First-principles data

Calculations on MoGeSi (Cmcm) with r2SCAN (remark: doubtful: it includes the strain energy of another functional's geometry) yield an energy of formation of -0.26 eV/atom. With HSE06, we obtain for a two-dimensional (2D) nanosheet of MoTe2 (molybdenum ditelluride) (parallel-stacked bilayer with Te in the hollow position) a calculated band gap of 1.48 eV. Calculations on a sheet of WTe2 with r2SCAN (remark: doubtful: it includes the strain energy of another functional's geometry) yield an energy of formation of -0.09 eV/atom. With PET-OMat-S (machine-learned potential), we obtain for tetragonal Co2NiPtGe2Si2 (#99) ((2,2) superlattice) a shear modulus (Hill average) of 55.99 GPa, a Young's modulus (Hill average) of 151.2 GPa, an elastic constant C11 of 188.3 GPa, an elastic constant C12 of 166.0 GPa, an elastic constant C13 of 125.6 GPa and an elastic constant C33 of 316.5 GPa. Calculations on tetragonal AlGaP2 (#115) ((3,3) superlattice) with PBE yield a volume of 20.9 Å³/atom. Calculations on a two-dimensional (2D) nanosheet of MoSTe (bilayer, parallel stacking, Te over Mo) with CHGNet 0.3.0+D3(BJ) (machine-learned potential) yield a binding energy of the two layers of 0.658 J/m². Calculations on hexagonal WMoCo6 (#187) with SevenNet-0 (machine-learned potential) yield an energy of formation of -0.14 eV/atom. With PBEsol, we obtain for orthorhombic TiSnSe4 (#17) ((2,2) superlattice) a mean distance from Ti to its 4 nearest neighbours of 2.393 Å. Calculations on a two-dimensional (2D) nanosheet of InGaS2 (bilayer, parallel stacking, S over Ga) with SCAN yield a calculated band gap of 1.72 eV. With PET-OMAD-S+D3(BJ) (machine-learned potential), we obtain for Cd3ZnTeSSe2 (Pm) (2 + 2 superlattice) (remark: doubtful: the cells may differ in a second way, such as a distortion that only some of them made, so their differences needn't come from the stated change) an energy of formation of -0.48 eV/atom. Calculations on a two-dimensional (2D) nanosheet of ZrCl (zirconium monochloride) (2L, θ = 180°, Cl atop Cl) with PBE+D2 (remark: doubtful) yield a density of states within about 0.2 eV of the Fermi level of 0.243 states/eV per atom. Calculations on tetragonal Ag2GaAlS4 (#82) with PET-OMAD-S (machine-learned potential) yield a shear modulus (Hill average) of 19.46 GPa, a Young's modulus (Hill average) of 53.44 GPa, an elastic constant C11 of 89.57 GPa, an elastic constant C12 of 65.04 GPa, an elastic constant C13 of 59.95 GPa and an elastic constant C33 of 82.50 GPa. With PET-OMAD-S (machine-learned potential), we obtain for cubic CaZrIr4 (#216) ((1,1) superlattice) an elastic Debye temperature of 318.2 K. With PBE+D3(BJ), we obtain for a two-dimensional (2D) nanosheet of In2Te3 (indium(III) telluride) (untwisted bilayer, Te over a subsurface Te site of the other layer) a calculated band gap of 0.00 eV. Calculations on Mn3InC (Pm-3m) with LDA yield a calculated band gap of 0.00 eV. Calculations on rhombohedral MoWO6 (#166) ((2,2) superlattice) with PBE yield a volume of 14.0 Å³/atom.